We ran r2SCAN+rVV10 on ReO₂I₂ [I4/mmm] and found that its magnitude of the spin polarization at the Fermi level is 16 % and its energy gain of the FM state over the most stable alternative spin configuration is 5 meV per magnetic atom.